First-principles data

Within DD-PBE0 on HSE06 geometries, V$_{\mathrm{C}}$-B$_{\mathrm{C}}$ in cubic diamond (C) (charge 0, spin 1/2, about Cs symmetry, nucleus: C with 4 C at 1.54 to 1.56 Å, 2.44 Å from the atom with the most spin, mean of 2 alike, the lower in isotropic coupling's size of 2 such) (remark: may be spin-contaminated) is found to have an isotropic ¹³C hyperfine coupling constant of 23.0 MHz, a b(¹³C) (where A∥ = a + 2b) of 3.73 MHz and a net unpaired spin inside the atomic Voronoi polyhedron of 0.028 electrons.

the aqueous conversion of [Zn(C2H3N3)2(H2O)4]²⁺ (octahedral, singlet, ligand bound by 2 ring N, protonated at ring N ×2) to [Zn(C2H3N3)2(H2O)2]²⁺ (tetrahedral, singlet, ligand bound by 2 ring N, protonated at ring N ×2) (balanced by liquid water; ligand, in any protonation state: 1,2,4-triazole) was studied in LC-ωPBE-D3(BJ)/SMD//B3LYP-D4 with no outer waters (remark: not checked against measurements), where its standard Gibbs energy change at 25 °C equals -17.2 kJ mol⁻¹.

the reaction Mo(NH)Cl* + H* → Mo(NH)* + HCl* on Mo/N-terminated β-Mo2N(001) was studied in rev-vdW-DF2 (remark: this method puts whole depositions too far uphill; the program warned about an electronic state), where its reaction energy for separately adsorbed reactants and products equals 2.87 eV.

gaseous MoI3 was studied in ωB97M(2)//PBE0-D3(BJ), where its energy of the broken-symmetry doublet relative to the quartet equals 66.7 kJ/mol.

CH$_3$CCH$_2$(a) → CH$_3$CCH(a) + H(a) on NiSi(111)-Ni/Si was studied in harmonic transition-state theory on rev-vdW-DF2 (remark: this method missed its lab check on barriers), where its log10(k$_1$/s⁻¹), forward step, T = 200 °C equals 0.4, its log10(k$_1$/s⁻¹), forward step, T = 300 °C equals 2.7, its log10(k$_1$/s⁻¹), forward step, T = 400 °C equals 4.3 and its log10 of the reverse rate constant in s⁻¹ at 300 °C, per site at unit coverages equals 3.0.

Within rev-vdW-DF2, the reaction MoO$_2$Br$_2$* + Si* → MoO$_2$Br* + SiBr* on Mo(110) precovered with 10.7 Si per nm² (1.12 nm² cell) (remark: this method missed its lab check on clean surfaces' barriers; the surface itself rearranges; only an estimate, as no saddle converged) is found to have a ΔE$_a$,app (covered − clean), with gas-phase reference states of 2.57 eV.

Within DFT (LDA), Ga- and Ta-codoped o-HfO$_2$ (Pca2₁), Ga at 12.5% and Ta at 12.5% of the cation sublattice (stress-free, one quasi-random Hf24Ga4Ta4O64 cell, uniform polarization reversal with the polar and spacer layers swapping roles) (remark: the same calculation in r2SCAN+rVV10 missed its lab check; real films switch at far lower fields) is found to have an intrinsic switching field from the maximum slope of the energy path, forward of 11.6 MV/cm and an intrinsic coercive field from the maximum slope of the switching path, backward of 10.3 MV/cm.

Within HSE06 on r²SCAN geometries, an In atom (bonded to 5 O and 1 H; to 6 O without the defect; 1.89 Å from the defect) at an O vacancy holding one H (charge +1; as H on metal; the missing O was bonded to 1 In, 1 Ga and 2 Zn; nearest metals Zn at 1.9 Å, In at 2.0 Å, Ga at 2.9 Å, Zn at 3.5 Å and Zn at 3.6 Å) in amorphous In-Ga-Zn-O (In:Ga:Zn = 5:1:6) (remark: such values missed their lab check, which had only other elements; a learned potential made the glass; includes a lasting rearrangement of the glass) is found to have a ¹¹⁵In C_Q of -104 MHz.